Calculated properties

At the r²SCAN level, GdPdSn (Pnma, orthorhombic) shows a maximum local moment m_max of 7.12 Bohr magnetons, a magnetisation μ_0M of 0.00 T, an unsigned degree of spin polarisation at E_F of 0.0 % and a ferromagnetic stabilization energy relative to the lowest competing magnetic order of -9 meV per magnetic atom. At the r²SCAN level, Na2PdCl4 (sodium tetrachloropalladate) (P4/ncc, tetragonal) shows a magnetization M of 0.00 μB/atom. According to r²SCAN, Ni2CuZn (I-4m2, tetragonal) has an E_f of -0.08 eV atom⁻¹. At the r²SCAN level, ScTiBe4 (P-3m1, trigonal) shows a calculated band gap of 0.00 eV.